Simulation summary

Compound & Space group & Case & Theory & Result & experimental value \\
\hline
InTe & Fm$\bar{3}$m & - & r²SCAN+rVV10 & width of the transparency window above the lowest plasmon 0.11 eV; bandwidth of hyperbolic dispersion 0.00 eV; C*$_{ab}$ 17; L* value 73; color coordinate a* -10; colour coordinate b* -13 & - \\
alpha-CdP$_{2}$ & - & - & r²SCANh & electronic dielectric constant 8.19; frequency of the lowest Γ-point optical mode 59 cm-1; frequency of the highest optical mode at the Γ point (LO–TO splitting included) 475 cm-1 & CdP2 (tetragonal): electronic permittivity = 7.7 (single crystal, along c, 300 K, infrared reflectivity oscillator fit) \\
Hf$_{8}$Os$_{7}$Re & Pm$\bar{3}$m & spin-orbit: if heavy & the Boltzmann equation for a metal (r²SCAN, scaled by Ziman's formula, with PBEsol's spin-orbit correction) & ρ$_{ph}$(77 K) from Ziman's formula (r2SCAN, with any SOC correction) 0.61 micro-ohm cm & - \\
WC-type AsTa & - & wavelength: 1240, thickness: 10 & r²SCAN+rVV10 & smallest eigenvalue of the plasma frequency tensor 1.68 eV; ω$_{p}$,mid/ω$_{p}$,max (principal values) 0.72; spectral reflectance at 1240 nm 50 %; plasmonic FOM (−Re ε/Im ε) at 1240 nm 0.00; L* value 76; color coordinate a* 0.00 & - \\
Cu2MgIn2S5 & Cm & (312) surface & DFT-r2SCAN & surface energy 0.6 J/m² & - \\
B$_{2}$Se$_{4}$Zn & I$\bar{4}$ & - & DFT-PBEsol & shear modulus of elasticity 43 GPa; Young's modulus 107 GPa & - \\
CsS$_{6}$Sn$_{4}$Tl$_{3}$ & P2$_{1}$ & - & DFT-r2SCAN & theoretical density 5.43 g/cm³; formation energy with respect to competing phases 13 meV atom⁻¹; cohesion energy 3.29 eV atom⁻¹ & - \\
MgHgSb2 & P21/c & (001) surface & DFT-r2SCAN & ionization potential 4.7 eV & - \\
(110) O$_{6}$TaTiY surface & P2$_{1}$/c & - & DFT-r2SCAN & surface energy 1.3 J/m² & - \\
(10$\bar{1}$) BN$_{2}$Nd surface & P2$_{1}$ & - & r²SCAN+rVV10 & surface energy 1.6 J/m² & - \\
AgCuO$_{4}$V & Pnma & temperature: 300 & Boltzmann equation in PET-MAD, on a structure that the potential relaxed and DFT didn't & average κ$_{L}$ at 300 K (MLIP, BTE) 1.48 W/(m·K); highest principal lattice thermal conductivity at 300 K from the Peierls–Boltzmann equation with a machine-learned force field 1.76 W/(m·K); lattice contribution to the thermal conductivity at 300 K, minimized over direction (Boltzmann equation, ML interatomic potential) 1.32 W/(m·K); lattice thermal conductivity anisotropy ratio κ$_{max}$/κ$_{min}$ at 300 K (BTE, machine-learned potential) 1.33; isotopically pure mean κ$_{L}$ at 300 K (MLIP, BTE) 1.48 W/(m·K); MLIP-BTE average phonon linewidth normalized by frequency at 300 K 5.12 % & - \\
Cs2NpO4 & I4/mmm & temperature: 300 & Boltzmann equation in r²SCAN+U & mean relative phonon linewidth at 300 K (r2SCAN+U) 2.5 %; off-diagonal share of the phonon thermal conductivity at 300 K in an r2SCAN+U BTE calculation 4.00 % & - \\
O$_{3}$SiSn$_{5}$ & P2$_{1}$ & - & DFT-r2SCAN & formation enthalpy -1.2 eV atom⁻¹ & - \\
(100) CsS$_{5}$Sn$_{4}$TeTl$_{3}$ surface & P2$_{1}$ & - & r²SCAN+rVV10 & surface energy 0.2 J/m² & - \\
LuMgZn$_{2}$ & Fm$\bar{3}$m & - & DFT-r2SCAN & net magnetization 0.0 μB per atom & - \\
As$_{2}$OSr$_{4}$ & I4/mmm & - & HSE06 with spin-orbit coupling where it matters, at 300 K & m*$_{DOS}$,h (HSE06) 1.31 m_0; HSE06 electron DOS mass 0.34 m_0 & - \\